HSE06 predicts that Al on Te's site in BaAl2Te4 (space group P4/nbm) (remark: further charges may be stable) has a transition level above valence band (+3/+1) of 0.70 eV, a transition level below conduction band (+3/+1) of 1.56 eV, a transition level above valence band (+1/0) of 1.43 eV, a transition level below conduction band (+1/0) of 0.83 eV, a transition level above valence band (0/-1) of 1.91 eV and a transition level below conduction band (0/-1) of 0.34 eV.